First-principles data

1. Pt2Cu, film, in (0001) orientation,, about 13 Å thick, with Ni for the outermost Pt: HSE12 (remark: doubtful) mean density of states in a window of roughly ±0.2 eV centred on EF 0.305 states/eV per atom
2. Mg3Y3LuCo2 (Pm): OFR2 mean density of states in a window of roughly ±0.4 eV centred on EF 0.894 states/eV per atom
3. Sr3Al2MoO9 (No. 164), point defect Mo(Al)^{×}, 45-atom cell: HSE06 computed width of the largest electronic gap close to EF 1.731 eV, computed gap between the highest occupied and lowest unoccupied levels 0.718 eV, cell spin magnetic moment 3 μB, max. atomic spin moment ms 0.740 μB
4. Cu4P4As7N (P1): r2SCAN density 5.152 g/cm³, average distance from each atom to its closest neighbor 2.180 Å, a-axis length 6.302 Å, b-axis lattice constant 6.423 Å, c-axis lattice parameter 7.597 Å, mean separation ⟨d⟩ between nitrogen and its 2 closest neighbors 1.734 Å